At the PBE+D3(BJ) level, TiMo2ReS8 in Imm2 (+0.5% uniaxial strain along [100]) shows a lattice constant a of 3.172 Å, a unit cell dimension b of 23.82 Å, a cell parameter along the c axis of 5.501 Å, a mass per unit volume of 5.452 g cm⁻³, an average distance from each atom to its closest neighbor of 2.390 Å and a shortest Ti–X distance (X in the first shell) of 2.386 Å.
At the PBE0@PBE level, trigonal Hf₂Zr₂SnS₁₀ (hafnium zirconium tin sulfide) in No. 164 ((0001) in-plane biaxial strain of +1.5%, no out-of-plane cell relaxation) shows a calculated lowest direct bandgap of 3.217 eV.
At the PBEsol level, wurtzite SiC (wurtzite input cell) shows a calculated lowest direct bandgap of 3.822 eV. Measurements on SiC (cubic, F-43m) find a smallest direct gap of 6.0 eV (300 K).
According to SevenNet-0 (machine-learned potential), a 2D sheet of GeTe (both in-plane lattice constants changed by -0.5%) (remark: without LO-TO splitting) has a top zone-centre optical mode of 145 cm-1.
According to PET-MAD-S 1.6 (machine-learned potential), hexagonal Pb₆S₅Se in No. 187 (remark: without LO-TO splitting) has a top zone-centre optical mode of 240 cm-1.
According to PBEsol, tetragonal HfZr₂TiO₈ (hafnium zirconium titanium oxide) in No. 111 (ε = +1.5% along [001], all other strain components zero) has a calculated lowest direct bandgap of 3.384 eV.
According to PBE, rhombohedral AlTaCSi in No. 160 has a cell volume per atom of 13.3 Å^3/atom.
According to PBEsol, MnFeNi in Imm2 (remark: doubtful) has a lattice constant a of 2.411 Å, a unit cell dimension b of 3.462 Å, a cell parameter along the c axis of 7.279 Å, a mass per unit volume of 9.264 g cm⁻³, an average distance from each atom to its closest neighbor of 2.399 Å and a shortest Mn–X distance (X in the first shell) of 2.396 Å.
At the PET-MAD-S 1.6 (machine-learned potential) level, KSrZrNbO6 in P4/nmm (+2.25% biaxial strain in the (001) plane) shows a cell volume per atom of 14.1 Å^3/atom.
At the PBEsol level, triclinic Ga₈SnGeO₁₆ in No. 2 ((010)-plane biaxial strain: -2%) shows a cell volume per atom of 11.1 Å^3/atom.
At the LAK level, tetragonal CsRbPb₂Br₆ (cesium rubidium lead bromide) in No. 123 shows a calculated lowest direct bandgap of 2.398 eV.
According to PET-OMAD-S (machine-learned potential), rhombohedral Ta₃Zr₂C₃Si₂ in No. 160 has a Voigt–Reuss–Hill shear modulus of 62.15 GPa, a VRH Young's modulus of 167.5 GPa, an elastic stiffness coefficient c11 of 286.3 GPa, an elastic stiffness coefficient c12 of 114.9 GPa, an elastic stiffness coefficient c13 of 141.5 GPa and an elastic stiffness coefficient c33 of 284.0 GPa.
According to PBE, tetragonal Sr₂RuGeO₆ in No. 87 (same cell size and shape as Sr₂RuSnO₆) has a net magnetization of 0.20 μB per atom.
According to PBE, rhombohedral BaGa₂ZrO₆ (barium gallium zirconium oxide) in No. 155 has a calculated lowest direct bandgap of 2.720 eV.
At the r2SCAN level, rhombohedral TiSn₃S₈ (titanium tin sulfide) in No. 166 shows an electron effective mass of 0.59 m0.
According to r2SCAN, tetragonal HgCd₄Te₅ (mercury cadmium telluride) in No. 82 (same cell size and shape as HgZn₄Te₅) has an electron effective mass of 0.10 m0.
According to PBEsol, a sheet of Pt2SSe3 (+2.4% biaxial strain in its plane) (remark: doubtful) has an E_vac − E_CBM of 4.68 eV.
According to PBEsol, orthorhombic Sr₂PbO₄ (strontium lead oxide) in No. 55 has an electron effective mass of 0.36 m0.
At the EAM (force field) level, orthorhombic intermetallic Pd₅Co₃Ni₂ in No. 65 shows a wavenumber of the lowest-lying optical phonon at the Brillouin zone centre (negative if imaginary) of 89.42 cm-1.
According to PBE, tetragonal BaPbZr₂O₆ (barium lead zirconium oxide) in No. 123 has a mass per unit volume of 6.922 g cm⁻³, an average distance from each atom to its closest neighbor of 2.275 Å, a lattice constant a of 4.213 Å, a cell parameter along the c axis of 8.420 Å and an average of the 12 shortest interatomic distances from the Pb site of 2.972 Å.
According to PBE, cubic intermetallic Co₂AgAl in No. 225 has a net magnetization of 0.47 μB per atom.
According to PBEsol, trigonal CdZn₃O₄ (cadmium zinc oxide) in No. 156 (under uniaxial strain of +4.5% in the [0001] direction) (remark: without LO-TO splitting) has a top zone-centre optical mode of 546 cm-1.
At the r2SCAN level, double perovskite ScPb₂SbO₆ shows a formation energy from the elements of -2.05 eV per atom.
According to PBEsol, Te2Ta2O9 in Fdd2 has a formation energy from the elements of -2.01 eV per atom.